{"formula": "indium gallium oxide (amorphous, 2 In per 1 Ga)", "case": "In atom (bonded to 5 O; 3.94 Å from the defect) at an O vacancy (charge +2; the missing O was bonded to 3 In; nearest metals In at 2.3 Å, In at 2.6 Å, Ga at 2.9 Å, In at 3.3 Å and Ga at 3.4 Å)", "xc": "HSE06 on r2SCAN geometries", "remark": "such values missed their lab check, which had only other elements; a learned potential made the glass", "nuclear quadrupole interaction constant C_Q(¹¹⁵In) [MHz]": 117}
{"formula": "amorphous 1:2:1 indium-gallium-zinc oxide", "case": "In atom (bonded to 4 O; to 6 O without the defect; 3.22 Å from the defect) at interstitial H (charge -1; as H on metal; nearest metals Zn at 1.6 Å, Ga at 1.8 Å, Ga at 2.6 Å, Ga at 3.2 Å and In at 3.2 Å)", "xc": "LAK on r2SCAN geometries", "remark": "such values missed their lab check, which had only other elements; a learned potential made the glass; usually not the lowest form at this charge; includes a lasting rearrangement of the glass", "nuclear quadrupole interaction constant C_Q(¹¹⁵In) [MHz]": 196}
{"formula": "amorphous InGaZnO₄ with a low mass density of 5.24 g cm⁻³", "case": "In atom (bonded to 5 O; 3.57 Å from the defect) at an O vacancy with one H 2.4 Å away (charge -1; as H on metal; the missing O was bonded to 1 Ga and 2 Zn; the metals nearest to the vacant site are Zn at 1.5 Å, Ga at 1.6 Å, Zn at 1.6 Å, Zn at 3.5 Å and Ga at 3.6 Å)", "xc": "HSE06 on r2SCAN geometries", "remark": "such values missed their lab check, which had only other elements; a learned potential made the glass; metals trap two of the electrons, and in HSE06 such forms are almost never as stable as charge +1", "nuclear quadrupole interaction constant C_Q(¹¹⁵In) [MHz]": 223}
{"formula": "amorphous 10:1:1 indium-gallium-zinc oxide", "case": "In atom (bonded to 5 O; 3.74 Å from the defect) at an O vacancy (charge 0; the missing O was bonded to 4 In; nearest metals In at 1.5 Å, In at 1.9 Å, In at 2.4 Å, In at 2.6 Å and In at 3.7 Å)", "xc": "DFT-r2SCAN", "remark": "such values missed their lab check, which had only other elements; a learned potential made the glass; includes a lasting rearrangement of the glass", "nuclear quadrupole interaction constant C_Q(¹¹⁵In) [MHz]": 163, "EFG asymmetry parameter η": 0.80}
{"formula": "indium zinc oxide (amorphous, 1 In per 2 Zn)", "case": "In atom (bonded to 5 O at 2.08 to 2.25 Å), undefected host, quenched structure no. 6", "xc": "r2SCAN with semicore states", "remark": "such values missed their lab check, which had only other elements; a learned potential made the glass", "nuclear quadrupole interaction constant C_Q(¹¹⁵In) [MHz]": 254}
{"formula": "amorphous 3:1:1 indium-gallium-zinc oxide", "case": "In atom (bonded to 6 O at 2.09 to 2.35 Å), undefected host, quenched structure no. 7", "xc": "r2SCAN with semicore states", "remark": "such values missed their lab check, which had only other elements; a learned potential made the glass; the sign means little, as η is near 1", "nuclear quadrupole interaction constant C_Q(¹¹⁵In) [MHz]": 138}
{"formula": "amorphous 5:1:6 indium-gallium-zinc oxide", "case": "In atom (bonded to 5 O at 2.09 to 2.18 Å), undefected host, quenched structure no. 5", "xc": "r2SCAN with semicore states", "remark": "such values missed their lab check, which had only other elements; a learned potential made the glass", "nuclear quadrupole interaction constant C_Q(¹¹⁵In) [MHz]": 198}
{"formula": "amorphous 4:1:1 indium-gallium-zinc oxide", "case": "In atom (bonded to 5 O at 2.10 to 2.18 Å), undefected host, quenched structure no. 5", "xc": "LAK on r2SCAN geometries", "remark": "such values missed their lab check, which had only other elements; a learned potential made the glass", "nuclear quadrupole interaction constant C_Q(¹¹⁵In) [MHz]": -162}
{"formula": "indium gallium oxide (amorphous, 1 In per 1 Ga)", "case": "In atom (bonded to 5 O and 1 H; to 5 O without the defect; 2.29 Å from the defect) at interstitial H (charge -1; as H on metal; nearest metals Ga at 1.5 Å, In at 2.3 Å, Ga at 3.2 Å, In at 3.3 Å and Ga at 3.3 Å)", "xc": "DFT-r2SCAN", "remark": "such values missed their lab check, which had only other elements; a learned potential made the glass; usually not the lowest form at this charge", "nuclear quadrupole interaction constant C_Q(¹¹⁵In) [MHz]": -289, "EFG asymmetry parameter η": 0.77}
{"formula": "indium zinc oxide (amorphous, 5 In per 1 Zn)", "case": "In atom (bonded to 5 O; 3.51 Å from the defect) at interstitial H (charge +1; as a hydroxyl; nearest metals Zn at 2.5 Å, In at 2.6 Å, In at 2.6 Å, In at 3.0 Å and Zn at 3.2 Å)", "xc": "HSE06 on r2SCAN geometries", "remark": "such values missed their lab check, which had only other elements; a learned potential made the glass", "nuclear quadrupole interaction constant C_Q(¹¹⁵In) [MHz]": 122}
{"formula": "indium zinc oxide (amorphous, 2 In per 1 Zn)", "case": "In atom (bonded to 5 O; 3.68 Å from the defect) at an O vacancy (charge 0; the missing O was bonded to 3 In and 1 Zn; nearest metals In at 2.0 Å, In at 2.1 Å, In at 2.5 Å, Zn at 2.8 Å and In at 3.0 Å)", "xc": "LAK on r2SCAN geometries", "remark": "such values missed their lab check, which had only other elements; a learned potential made the glass; it may ionize in a larger cell", "nuclear quadrupole interaction constant C_Q(¹¹⁵In) [MHz]": 190}
{"formula": "amorphous 3:2:1 indium-gallium-zinc oxide", "case": "In atom (bonded to 5 O at 2.10 to 2.31 Å), undefected host, quenched structure no. 5", "xc": "LAK on r2SCAN geometries", "remark": "such values missed their lab check, which had only other elements; a learned potential made the glass", "nuclear quadrupole interaction constant C_Q(¹¹⁵In) [MHz]": -167}